DFT results

r²SCAN with HSE06 band edges run on PZT 50/50 (space group R3m), silver replacing zirconium, in the growth that favours it most, with chemical potentials relative to the elements of 0 eV for Ag and -9.04 eV for Zr (remark: not checked against measurements) finished: defect formation energy at the valence band maximum (q = +4) = 1.39 eV, defect formation energy at the valence band maximum (q = +3) = 1.39 eV, defect formation energy at the valence band maximum (q = +2) = 2.14 eV, defect formation energy at the valence band maximum (q = +1) = 2.63 eV, defect formation energy at the valence band maximum (q = 0) = 3.23 eV, defect formation energy at the valence band maximum (q = -1) = 3.96 eV
PBEsol on HSE06 geometries run on c-silicon, defect pair of nickel at an interstitial site and a substitutional tin atom, charge +1, spin 1/2, about Cs symmetry, nucleus: Si with 3 Si at 2.34 to 2.36 Å, 1 Ni at 2.38 Å and 1 Sn at 2.66 Å, 2.38 Å from the atom with the most spin, mean of 2 alike (remark: sensitive to the k-mesh) finished: net spin within the atom's Voronoi cell = 0.026 electrons
ωB97X-D3(BJ) run on transition state of the gas-phase oxidative addition WCp2 + H2S → WHCp2(SH), triplet path finished: magnitude of ν_imag = 624 cm-1, Hirshfeld charge of the first reactant fragment = 0.24 e, excess of spin-up over spin-down electrons on the first reactant's atoms = 1.45
RPBE//rev-vdW-DF2 run on elementary step Al(CH2CHCH2)Cl* + * → Al(CH2CHCH2)* + Cl* on NiAl(100) with Al termination finished: intrinsic activation energy of the surface step, from the adsorbed reactant = 0.36 eV
r²SCAN+rVV10 run on CaMgSi2O6 in non-crystalline form, reaction Ca-O + H2 → Ca-H + H-O of one molecule with one Ca-O bond, at one 2.36 Å bond picked as typical, with the attacked Ca bonded to 6 O, and the leaving O to 1 Si, 1 Mg and 1 Ca at angles of 104° and 129° to the bond, before the molecule comes (remark: a learned potential made the glass) finished: Bader effective charge of the Ca being attacked = 1.66 e, Bader charge of the leaving oxygen = -1.61 e
optB88-vdW//rev-vdW-DF2 run on reaction Ni(iPr-dad)2(g) + 24 N2O(g) → Ni(s) + 12 CO2(g) + 4 HCN(g) + 14 H2(g) + 24 N2(g), iPr-dad: 1,4-diisopropyl-1,4-diazabutadiene (remark: this method missed its lab check, putting depositions too far uphill) finished: ΔE_elec of reaction = -46.49 eV, free energy of reaction, ΔGr, at 200 °C and a partial pressure of 1 bar for each gas = -70.16 eV, free energy of reaction, ΔGr, at 300 °C and a partial pressure of 1 bar for each gas = -74.24 eV, free energy of reaction, ΔGr, at 400 °C and a partial pressure of 1 bar for each gas = -78.38 eV
LAK on r²SCAN geometries run on amorphous Ga-Zn-O with Ga:Zn = 5:1, O atom (bonded to 3 Ga; 3.77 Å from the defect) at an O vacancy holding one H (charge +1; as H on metal; the missing O was bonded to 2 Ga and 1 Zn; nearest metals Ga at 2.0 Å, Ga at 2.0 Å, Zn at 2.6 Å, Ga at 3.1 Å and Ga at 3.3 Å) (remark: such values missed their lab check; a learned potential made the glass) finished: ¹⁷O quadrupolar coupling constant C_Q = 5.10 MHz
LAK on r²SCAN geometries run on amorphous In-Zn-O with In:Zn = 1:2, O atom (bonded to 2 In and 2 Zn; 3.92 Å from the defect) at an O vacancy holding two H (charge +2; as one H on metal and a hydroxyl; the missing O was bonded to 1 In and 3 Zn; nearest metals Zn at 1.9 Å, Zn at 2.0 Å, In at 2.2 Å, Zn at 2.2 Å and Zn at 2.8 Å) (remark: such values missed their lab check; a learned potential made the glass) finished: ¹⁷O quadrupolar coupling constant C_Q = 0.89 MHz